First-principles data

HSE gives silicon-site gold in alpha-quartz O$_{2}$Si (charge +1, spin 1, about C1 symmetry, nucleus: Au with 4 O at 1.87 to 1.89 Å, part of the defect and with the most spin) (remark: transition-metal guests' couplings missed their lab check; the orbital term is left out, and may be large) a principal ¹⁹⁷Au hyperfine value (smallest in size) of -62.9 MHz, a principal ¹⁹⁷Au hyperfine value (middle in size) of -69.9 MHz, a principal ¹⁹⁷Au hyperfine value (largest in size) of -73.9 MHz and a core-polarization part of the isotropic ¹⁹⁷Au hyperfine coupling of -34.6 MHz.